Calculated properties

crystal & symmetry & system & method & result \\
\hline
ordered CdS$_{0.2}$Se$_{0.6}$Te$_{0.2}$ & R3m & -2.4% [11$\bar{2}$0] uniaxial strain & PET-MAD-S 1.6 (machine-learned potential) & strain-induced change in total energy 2.356 meV per atom; uniaxial stress (tension positive) -1.065 GPa \\
YLu$_2$F$_3$Br$_6$ & C2/m & +1% [001] uniaxial strain & optB88-vdW & strain-induced change in total energy 0.311 meV per atom; uniaxial stress (tension positive) 0.368 GPa \\
CoPt3 & Pm-3m & +3.6% shear strain between [110] and [001] & PET-OMat-S (machine-learned potential) & strain-induced change in total energy 6.047 meV per atom; shearing stress 3.678 GPa \\
Zn3S2Se & R3m & +4.5% biaxial strain in the (0001) plane & PBEsol+U & strain-induced change in total energy 33.24 meV per atom; average in-plane normal stress (+ tensile, − compressive) 5.762 GPa \\